DFT results

According to r2SCAN meta-GGA, a Ga atom (with a share of the trapped electrons; neighbours O at 1.84, 1.90 and 1.93 Å; nearest metal Zn at 2.34 Å; 1.7 Å from the defect) at an O vacancy (charge 0; the missing O was bonded to 2 Ga and 3 Zn; nearest metals Zn at 1.7 Å, Ga at 1.7 Å, Ga at 2.3 Å, Zn at 2.4 Å and Zn at 2.5 Å) in low-density a-InGaZnO4 (ρ = 5.53 g/cm³) (remark: not checked against measurements; a learned potential made the glass; with the core hole its sign may differ) has an initial-state Ga 1s binding-energy shift (relative to its element's mean in the defect-free film) of 0.10 eV and an initial-state Ga 1s binding-energy shift (relative to the same atom without the defect) of -0.36 eV.